DFT results

1. TaNbV₂O₈ (P1̄), ferromagnetic configuration: PBE density of states within about 0.4 eV of the Fermi level 0.393 states/eV per atom, spin polarisation near the Fermi level 88.62 %, largest spin moment on one atom 1.739 μB